Calculated properties

With r2SCAN+U, we obtain for CoPO$_{4}$ (Pna2$_{1}$, #33) a mean electron effective mass of 15.00 m_e.
Calculations on TiAl28 (I-43m) with r²SCAN yield a mean Bader basin volume (Ti) of 12.6 Å³ and a mean Bader basin volume (Al) of 16.4 Å³.